First-principles data

AlTi₄N₃ (P6₃/mmc, No. 194); r2SCAN+rVV10; energy width of the hyperbolic regime: 0.00 eV; C* (CIE L*C*h): 10; CIE L*: 84; a* (CIE 1976 L*a*b*): -1; b*: 10; minimum ħω_p over polarizations: 1.67 eV
Hf4Se (I-42d); r²SCAN; energy width of the hyperbolic regime: 0.00 eV; C* (CIE L*C*h): 3; CIE L*: 78; a* (CIE 1976 L*a*b*): 0.00; b*: 3; fraction of incident solar radiation absorbed by a flat surface: 45 %
AgCuSnTe₃ (P2₁/m, No. 11); r2SCAN+rVV10; energy width of the hyperbolic regime: 0.00 eV; C* (CIE L*C*h): 10; CIE L*: 72; a* (CIE 1976 L*a*b*): 5; b*: -8; minimum ħω_p over polarizations: 2.95 eV
Ba₂Sn₂Bi (Cmmm, No. 65); r2SCAN+rVV10; energy width of the hyperbolic regime: 0.00 eV; C* (CIE L*C*h): 4; CIE L*: 72; a* (CIE 1976 L*a*b*): 3; b*: -2; minimum ħω_p over polarizations: 2.48 eV
CaRh₃Ge₇ (R-3c, No. 167); r²SCAN; energy width of the hyperbolic regime: 0.00 eV; C* (CIE L*C*h): 2; CIE L*: 77; a* (CIE 1976 L*a*b*): 1; b*: -1; minimum ħω_p over polarizations: 2.15 eV
Fe₁₃Sn₂ (P-1, No. 2); r²SCAN; energy width of the hyperbolic regime: 0.00 eV; C* (CIE L*C*h): 3; CIE L*: 77.9; a* (CIE 1976 L*a*b*): 1; b*: 3; minimum ħω_p over polarizations: 4.18 eV
TaW (Cmmm, No. 65); r²SCAN; energy width of the hyperbolic regime: 0.00 eV; C* (CIE L*C*h): 3; CIE L*: 79; a* (CIE 1976 L*a*b*): 1; b*: 3; minimum ħω_p over polarizations: 7.70 eV
HfNiBi (Pmma, No. 51); r²SCAN; energy width of the hyperbolic regime: 0.37 eV; C* (CIE L*C*h): 4; CIE L*: 74; a* (CIE 1976 L*a*b*): 4; b*: 2; minimum ħω_p over polarizations: 1.19 eV